Simulation summary

According to derived from Berry phases for the Born charges (r2SCAN+U), Sr4CrTiV2O12 in Cmmm has a largest principal Born charge of V of 9.71 e.